Calculated properties

formula	symmetry	case	functional	remark	result
Sc₈Ta	I4/mmm	(001) surface plane, 6.7 Å film	DFT (r2SCAN)	-	surface energy σ 1.31 J/m2
HgZnC₄N₄S₄	P1	-	DFT (PBEsol)	doubtful: it relaxed to a cell whose proportions differ from the given one's by over 8%	calculated largest eigenvalue gap in the neighborhood of the Fermi level 2.685 eV; calculated energy of the lowest unoccupied state relative to the highest occupied state 2.685 eV
TaRu₃B	Pm3̄m	neutral boron vacancy, 35-atom cell	r2SCAN+rVV10	-	DOS within ~0.4 eV of E_F 0.352 states/eV per atom
Ge2Si5C	I-4	-	hybrid DFT (HSE06)	-	enthalpy of formation 0.10 eV/atom
Ba₂Mg₂AsPH₂	P31m	-	vdW-DF-cx	doubtful: it includes the strain energy of another functional's geometry	enthalpy of formation -0.93 eV/atom
Hf2S3Te	Pm	sheet, 1 layer	HSE06+D3	-	energy of cleavage 0.23 J/m2
YMoW₃Cu₃O₁₂	R3̄	-	DFT (PBEsol)	-	DOS within ~0.4 eV of E_F 0.417 states/eV per atom; spin polarisation in the vicinity of the Fermi level 4.48 %; E_mix (ref. YW₄Cu₃O₁₂ and YMo₄Cu₃O₁₂, both Im3̄) -10.54 meV atom⁻¹
Cs₂MnBr₆	-	(111)-oriented film, about 12 Å thick (on the ordered crystal's own axes), with K for the outermost Cs	hybrid DFT (HSE06)	-	magnetic moment 0.33 μB per atom